Simulation summary

[PBEsol0] cadmium titanate [Pmc21], vanadium atom occupying a Ti lattice site, on 1 of 8 sublattice sites: calculated energy separation between the highest filled and lowest empty states = 3.410 eV, cell spin magnetic moment = 1 μ_B, largest local spin magnetic moment μ_spin = 0.808 μ_B
[r2SCANh] BaAl2S2Se2 [Cccm], As substituting for Se, 25% As: calculated max. energy gap near EF = 2.232 eV, calculated energy separation between the highest filled and lowest empty states = 1.084 eV, cell spin magnetic moment = 1 μ_B, largest local spin magnetic moment μ_spin = 0.423 μ_B
[HSE06] TaCo [Cmcm], (0 1 0) slab, slab thickness = 12.4 Å (remark: doubtful: it includes the strain energy of another functional's geometry): surface energy = 3.00 J/m^2
[HSE06] BaAuSn [Imm2], neutral O at an interstitial site (O_i), 24-site supercell, all Δμ = 0 relative to the elemental phases (remark: doubtful: it includes the strain energy of another functional's geometry): defect formation energy = -2.62 eV
[r²SCAN] Ca4PdN2 [Cmcm], Ba atom occupying a Ca lattice site (Ba_Ca) (4-fold site), on 1 of 16 sublattice sites: calculated max. energy gap near EF = 0.757 eV, calculated energy separation between the highest filled and lowest empty states = 0.757 eV
[GAM] Y8CTe3S3 [R-3m], neutral H at an interstitial site (H_i), 30-site supercell, all Δμ = 0 relative to the elemental phases (remark: doubtful: it includes the strain energy of another functional's geometry): defect formation energy = -0.33 eV
[r2SCAN+D4] SbS2 [C2/m] (remark: doubtful: it includes the strain energy of another functional's geometry): enthalpy of formation = -0.29 eV/atom
[PBEsol] Mg3Pt12Bi [P4/mmm], Ag atom occupying a Pt lattice site (Ag_Pt) (site 3 of 5), on 1 of 24 sublattice sites: substitution energy E_sub = 0.53 eV
[HSE03] TiV3 [Fm-3m], Hf atom occupying a Ti lattice site (Hf_Ti), on 1 of 8 sublattice sites: average DOS within approximately ±0.4 eV of the Fermi level = 1.423 states/eV per atom
[PBEsol] Y3Se2 [R-3c], (11-20) surface, 13.7 Å film: average DOS within approximately ±0.2 eV of the Fermi level = 0.848 states/eV per atom
[r²SCAN] Pt5TlP [P4/mmm], neutral Tl-on-P antisite (Tl_P), simulation box of 28 atoms: average DOS within approximately ±0.4 eV of the Fermi level = 0.330 states/eV per atom
[r²SCAN] TaW2Al [Immm]: calculated energy band gap = 0.00 eV
[r²SCAN] 2H-copper aluminum oxide, Te atom occupying a Cu lattice site (Te_Cu), on 1 of 8 sublattice sites (remark: doubtful): cell spin magnetic moment = 0.127 μ_B, largest local spin magnetic moment μ_spin = 0.025 μ_B
[rVV10] MoReS3Te [Pmn21], sheet, 4 ML (remark: doubtful: the differences between the cells may be largely numerical noise or rounding): average DOS within approximately ±0.2 eV of the Fermi level = 0.647 states/eV per atom
[SevenNet-0 (machine-learned potential)] Na2MnH6 [Fm-3m]: second-order elastic constant C11 = 4.92 GPa, second-order elastic constant C12 = 8.85 GPa, second-order elastic constant C44 = -4.82 GPa, largest normal-mode wavenumber at the simulation cell's Brillouin-zone center = 1715 cm-1
[HSE06] ilmenite-type zinc metagermanate [R-3]: calculated max. energy gap near EF = 4.447 eV, calculated energy separation between the highest filled and lowest empty states = 4.447 eV